* clean Cu(111), bis(cyclopentadienyl)cobalt adsorbed on a full inhibitor layer of butanethiol (bound by BuSH → C4H9S* + ½ H2; 6.1 per nm²), less one molecule per cell,, 1.48 nm² cell: r2SCAN+rVV10 nearest-neighbour distance from the molecule's C to surface Cu 3.00 angstrom, height of the precursor Co atom above the topmost heavy atom of the undisturbed layer -2.5 angstrom, net Bader charge of the adsorbed molecule 0.20 e